Computed values

Task: estimate the HSE06-D3(BJ)//r2SCAN+rVV10 result for the reaction Al* + CH3OH(g) → Al(OCH3)* + H* (on O) at a top Al atom (originally bonded to 3 O) on pristine amorphous Al2O3 surface (1.11 nm² surface cell) (remark: not checked against measurements; one patch of a glass that a learned potential made).
Answer: ΔE_uptake of the ligand -1.94 eV

Task: estimate the ωB97X-D3(BJ) result for the ligand redistribution MoF6(g) + SiH2Cl2(g) → MoClF5(g) + SiH2ClF(g).
Answer: r(Mo–F) of the reacting bond in the first reactant 1.82 Å, first-reactant Mayer bond order for the Mo–F bond that undergoes reaction 0.97, Mo Hirshfeld charge (first reactant) 1.15 e, Si–Cl interatomic distance for the bond undergoing reaction in the second reactant 2.04 Å, BO_Mayer(Si–Cl) of the reacting bond in reactant 2 1.18 and q_Hirshfeld(Si) in reactant 2 0.35 e

Q: What does ωB97X-D3(BJ) give for gaseous CdS⁻ (doublet, anion of: cadmium monosulfide)?
A: The q_Hirshfeld(Cd) is -0.17 e, the q_Hirshfeld(S) is -0.83 e, the Hirshfeld spin population on the Cd atom is 0.66 and the Hirshfeld spin population on the S atom is 0.34.

Q: What does transition-state theory on CCSD(T)//PBE0-D3(BJ) give for the gas-phase reaction BiH2(CF3) → BiH + CHF3 (remark: not checked against measurements; the products need a change of spin)?
A: The log10(k∞/s⁻¹) at 200 °C is -4.9, the log10(k∞/s⁻¹) at 300 °C is -1.7 and the log10(k∞/s⁻¹) at 400 °C is 0.6.